DFT results

GGA-PBEsol gives Ag₂Cu₇ (space group P3̄1m) a formation energy of 0.09 eV atom⁻¹. DFT-LDA gives HfZrAg4 (space group Immm) (remark: doubtful: it includes the strain energy of another functional's geometry) a formation energy of -0.10 eV atom⁻¹. r²SCAN predicts that Ni₂CoSn (space group F4̄3m) has a formation energy of 0.02 eV atom⁻¹. MACE-MPA-0 (machine-learned potential) predicts that UIr₂Si₂ (space group P4/nmm) (remark: not the ground state) has a formation energy of -0.79 eV atom⁻¹. GGA-PBEsol gives LaNaSeSO₈ (space group P3m1) a formation energy of -1.83 eV atom⁻¹. r²SCAN+SOC gives Mg₄PdZn₂ (space group R3̄m) (remark: doubtful: it includes the strain energy of another functional's geometry) a formation energy of -0.24 eV atom⁻¹. HSE predicts that Ba₂RuFeO₆ (space group Fm3̄m) (remark: doubtful: it includes the strain energy of another functional's geometry) has a formation energy of -2.08 eV atom⁻¹. HSE predicts that HfMnAg (space group I4mm) (remark: doubtful: it includes the strain energy of another functional's geometry) has a formation energy of 0.15 eV atom⁻¹.